First-principles data

Q: What does LDA give for a (110)-oriented surface of NiZrHf2 in P4/mmm, no. 123 (11.2 Å slab)?
A: The WF is 4.02 eV.

Task: estimate the LDA result for a (110)-oriented surface of GaAgSc2 in P4/mmm, no. 123 (7.0 Å slab).
Answer: WF 3.93 eV

Q: What does LDA give for a (010)-oriented surface of FeMnB2 in Amm2, no. 38 (8.7 Å slab)?
A: The WF is 4.36 eV.

Q: What does r2SCAN give for the (100) surface of RhNi3 in I4/mmm (5.3 Å film)?
A: The WF is 4.85 eV.

Q: What does TM give for a (11-20)-oriented surface of HfTe in P-6m2, no. 187 (9.2 Å slab)?
A: The WF is 3.66 eV.

Q: What does HSEsol give for an ultrathin sheet of NbS2 in P-6m2, no. 187 (thickness 1 layer)?
A: The WF is 6.36 eV.

Task: estimate the r2SCAN result for a (10-10)-oriented surface of Ga6Au3Sr2 in P-62m, no. 189 (13.6 Å slab).
Answer: WF 3.38 eV

Task: estimate the HSE06 result for a (100)-oriented surface of AgZrHf in I4mm, no. 107 (6.4 Å slab).
Answer: WF 3.33 eV